Calculated properties

ScWC2 (P63/mmc), element: W; r2SCAN meta-GGA; average screening contribution to the W 4f7/2 shift -0.12 eV